Calculated properties

PBE0-D3(BJ) predicts that the gas-phase reaction InH2(tBu) → InH3 + Me2C=CH2 (remark: not checked against measurements) has an enthalpy change of the reaction at 298 K of 76.6 kJ mol⁻¹ and a ΔrS(298 K, 1 bar) of 135 J/(mol K).